Computed values

Formula; Case; Theory; Remark; Result
gas-phase dissociation SnMe(NMe2)3⁻ → Sn(NMe2)3 + CH3⁻; -; ωB97M-V//ωB97X-D3(BJ); not checked against measurements; energy of dissociation at 0 K 2.71 eV
InGaZnO4 in the amorphous phase; "In atom (bonded to 6 O; 3.80 Å from the defect) at interstitial H (charge -1; as H on metal; nearest metals In at 1.7 Å, Ga at 2.4 Å, In at 2.6 Å, In at 3.1 Å and In at 3.2 Å)"; r2SCAN; "such values missed their lab check, which had only other elements; a learned potential made the glass; usually not the lowest form at this charge"; "¹¹⁵In NQCC (C_Q) -115 MHz; quadrupole asymmetry parameter η 0.16"
Sr impurity replacing Zr at the 180° DW on (010) in the polar o-phase (Pca2_1) of ZrO2; with the tetragonal pattern kept and the polar layers in register, charge -2, defect at (0, 0, 0) of the non-polar parent's cell, one defect per 54 Å² of wall; r2SCAN on r2SCAN+rVV10 geometries; "not checked against measurements; the periodic cell distorts the wall's potential step; uncorrected for its images' field, which can attract the wall"; abs(ΔE) between the two domains 0.001 eV
bare TiN(100) versus amorphous SiO2 with 4.1 OH per nm²; "initial uptake of W(CO)6 after the inhibitor (dimethylamino)trimethylsilane (100 Pa; a layer with a one-molecule gap in each cell wherever it stays), precursor at 10 Pa"; transition-state theory on r2SCAN+rVV10 (no better than guessing on published processes); "this method missed its lab check on sticking probabilities; first steps on ideal surfaces, not a film's selectivity; one patch of a glass that a learned potential made; the limits are for a further step that takes 1 s or no time; the slab has a lower form; this approach missed its lab check on selectivity; uptake on SiO2 is rough"; "lower bound on log10 of the TiN(100):SiO2 uptake-rate ratio at 250 °C 13.4; upper limit of the base-10 logarithm of the uptake rate on TiN(100) relative to SiO2 at 250 °C 15.6"
gas-phase dissociative electron attachment e⁻ + SiH(vinyl) → Si(vinyl)⁻ + H; -; r2SCAN-D4//ωB97X-D3(BJ); not checked against measurements; thermodynamic threshold energy at 0 K 1.74 eV
the gas-phase ion-pair formation e⁻ + GaMe2(NH3) → GaMe2⁻ + NH3⁺ + e⁻; -; ωB97M-V//ωB97X-D3(BJ); not checked against measurements; thermodynamic threshold energy at 0 K 9.67 eV
SiO2 glass; one triplet O2 molecule, at one cell's bottleneck, in a ring of 9 Si and 9 O atoms, centred 2.66 Å from the nearest atom of the undisturbed glass, closest contact O to O 2.73 Å, at the transition state; r2SCAN+rVV10; "a learned potential made the glass; the search can miss sites where the gas takes an electron or reacts"; "net charge of the molecule from Bader analysis -0.02 e; fraction of the free-molecule spin retained on the molecule 0.99; bond distance within the molecule 1.225 Å; max. glass-atom displacement 0.14 Å; strain energy E_strain of the host glass 0.03 eV"
zinc-blende BAs; Sb-on-B substitution, charge +2, no free-carrier scattering; HSE06 (partly with r2SCAN force constants) + T-matrix and Boltzmann transport; "the same calculation in r2SCAN missed its lab check on dopants that give free carriers; from a small supercell, whose images affect the defect strongly"; "lattice thermal conductivity κ_L (300 K, 1e17 defects/cm³) 1590 W/(m·K); κ_ph (T = 300 K, n_def = 1 × 10¹⁸ cm⁻³) 1310 W/(m·K); lattice thermal conductivity at room temperature for a defect concentration of 1 × 10¹⁹ cm⁻³ 580 W/(m·K); lattice thermal conductivity at room temperature for a defect concentration of 1 × 10²⁰ cm⁻³ 151 W/(m·K); κ_lat(300 K) at a defect concentration of 1×10²¹ cm⁻³ 44.8 W/(m·K)"